Calculated properties

When monoclinic Hf2Mn (C2/m, No. 12) is calculated with PET-OMat-S (machine-learned potential), the Hill shear modulus is 41.72 GPa, the isotropic Young's modulus in the Voigt–Reuss–Hill (VRH) scheme is 112.4 GPa, the Poisson's ratio (Voigt–Reuss–Hill average) is 0.347, the vL (polycrystal) is 3.772 km/s, the S-wave velocity of the polycrystalline material is 1.827 km/s and the θD from the mean sound velocity is 232.2 K. We ran MACE-MPA-0 (machine-learned potential) on tetragonal In3P2Sb (I4/mmm, No. 139) and found that its Hill shear modulus is 27.14 GPa, its isotropic Young's modulus in the Voigt–Reuss–Hill (VRH) scheme is 70.98 GPa, its elastic constant C11 is 99.08 GPa, its elastic constant C12 is 57.74 GPa, its elastic constant C13 is 28.11 GPa and its elastic constant C33 is 127.8 GPa. When rhombohedral FeCo4Ni2 (R3m, No. 160) is calculated with SevenNet-0 (machine-learned potential), the Hill shear modulus is 65.74 GPa, the isotropic Young's modulus in the Voigt–Reuss–Hill (VRH) scheme is 179.5 GPa, the elastic constant C11 is 334.3 GPa, the elastic constant C12 is 173.9 GPa, the elastic constant C13 is 147.4 GPa and the elastic constant C33 is 399.9 GPa. We ran r2SCAN on monoclinic As2InSe4Cl (C2/m, No. 12) and found that its Hill shear modulus is 15.19 GPa, its isotropic Young's modulus in the Voigt–Reuss–Hill (VRH) scheme is 38.97 GPa, its Poisson's ratio (Voigt–Reuss–Hill average) is 0.283, its vL (polycrystal) is 3.161 km/s and its S-wave velocity of the polycrystalline material is 1.739 km/s. We ran SevenNet-l3i5 (machine-learned potential) on V6CuTeSe (P-6) (remark: doubtful: it relaxed to a cell whose proportions differ from the given one's by over 8%) and found that its Hill shear modulus is 38.73 GPa, its isotropic Young's modulus in the Voigt–Reuss–Hill (VRH) scheme is 107.1 GPa, its elastic constant C11 is 214.1 GPa, its elastic constant C12 is 161.4 GPa, its elastic constant C13 is 115.3 GPa and its elastic constant C33 is 182.4 GPa. When MgZn4S3Se2 (Imm2) is calculated with r2SCAN, the Hill shear modulus is 29.23 GPa, the isotropic Young's modulus in the Voigt–Reuss–Hill (VRH) scheme is 76.82 GPa, the Poisson's ratio (Voigt–Reuss–Hill average) is 0.314, the vL (polycrystal) is 5.074 km/s and the S-wave velocity of the polycrystalline material is 2.642 km/s. We ran PBEsol on Ba2ZrO2Se2 (I4/mmm) (on the lattice of Sr2ZrO2Se2) and found that its Hill shear modulus is 52.27 GPa, its isotropic Young's modulus in the Voigt–Reuss–Hill (VRH) scheme is 135.2 GPa, its elastic constant C11 is 233.3 GPa, its elastic constant C12 is 120.2 GPa and its elastic constant C13 is 40.14 GPa. We ran MACE-MPA-0 (machine-learned potential) on orthorhombic La4GePTe2 (Imma, No. 74) (Imma chemical order, 62% hetero-pairs) and found that its Hill shear modulus is 33.54 GPa, its isotropic Young's modulus in the Voigt–Reuss–Hill (VRH) scheme is 84.10 GPa, its highest Gamma-point phonon wavenumber of the calculated cell is 220.7 cm⁻¹, its ΔE relative to the P2/m configuration is 33.33 meV atom⁻¹, its Poisson's ratio (Voigt–Reuss–Hill average) is 0.254 and its vL (polycrystal) is 4.115 km/s. We ran MACE-MPA-0 (machine-learned potential) on cubic manganese monosilicide (P213, No. 198) (with the lattice vectors of WSi) and found that its Hill shear modulus is 63.77 GPa, its isotropic Young's modulus in the Voigt–Reuss–Hill (VRH) scheme is 108.7 GPa, its elastic constant C11 is 99.92 GPa, its elastic constant C12 is -8.00 GPa, its elastic constant C44 is 71.30 GPa and its Poisson's ratio (Voigt–Reuss–Hill average) is -0.148. When rhombohedral Pb3SnSe2Te2 (R3m, No. 160) is calculated with PET-MAD-S 1.6 (machine-learned potential), the Hill shear modulus is 21.45 GPa, the isotropic Young's modulus in the Voigt–Reuss–Hill (VRH) scheme is 55.11 GPa, the elastic constant C11 is 69.88 GPa, the elastic constant C12 is 24.16 GPa, the elastic constant C13 is 34.19 GPa and the elastic constant C33 is 59.35 GPa. We ran MACE-MPA-0 (machine-learned potential) on orthorhombic Al5NPAs3 (Imm2, No. 44) and found that its Hill shear modulus is 33.15 GPa, its isotropic Young's modulus in the Voigt–Reuss–Hill (VRH) scheme is 88.84 GPa, its Poisson's ratio (Voigt–Reuss–Hill average) is 0.340, its Vickers hardness (empirical model) is 5.006 GPa, its vL (polycrystal) is 6.322 km/s and its S-wave velocity of the polycrystalline material is 3.114 km/s. When Mo5W4Al (P4/mmm) (on the lattice of Ta5W4Al) is calculated with SevenNet-l3i5 (machine-learned potential), the Hill shear modulus is 51.62 GPa, the isotropic Young's modulus in the Voigt–Reuss–Hill (VRH) scheme is 141.1 GPa, the elastic constant C11 is 267.7 GPa, the elastic constant C12 is 144.2 GPa, the elastic constant C13 is 139.5 GPa and the elastic constant C33 is 220.7 GPa. We ran EAM (force field) on tetragonal W2Cu5Pt7Au2 (I-42m, No. 121) and found that its Hill shear modulus is 54.11 GPa, its isotropic Young's modulus in the Voigt–Reuss–Hill (VRH) scheme is 149.7 GPa, its elastic constant C11 is 301.9 GPa, its elastic constant C12 is 147.8 GPa, its elastic constant C13 is 196.3 GPa and its elastic constant C33 is 238.0 GPa. We ran GFN1-xTB (tight binding) on orthorhombic Ti3HfC4 (Cmmm, No. 65) and found that its Hill shear modulus is 133.4 GPa, its isotropic Young's modulus in the Voigt–Reuss–Hill (VRH) scheme is 336.2 GPa, its Poisson's ratio (Voigt–Reuss–Hill average) is 0.260, its vL (polycrystal) is 7.438 km/s, its S-wave velocity of the polycrystalline material is 4.237 km/s and its θD from the mean sound velocity is 643.7 K. We ran optB88-vdW on rhombohedral La2SiBr2 (R-3m, No. 166) and found that its Hill shear modulus is 15.36 GPa, its isotropic Young's modulus in the Voigt–Reuss–Hill (VRH) scheme is 38.76 GPa, its elastic constant C11 is 69.32 GPa, its elastic constant C12 is 19.47 GPa and its elastic constant C13 is 14.18 GPa. We ran PET-MAD-S 1.6 (machine-learned potential) on tetragonal Sr2ZrTiN4 (P4mm, No. 99) and found that its Hill shear modulus is 41.72 GPa, its isotropic Young's modulus in the Voigt–Reuss–Hill (VRH) scheme is 111.8 GPa, its elastic constant C11 is 148.6 GPa, its elastic constant C12 is 135.6 GPa, its elastic constant C13 is 74.70 GPa and its elastic constant C33 is 179.3 GPa.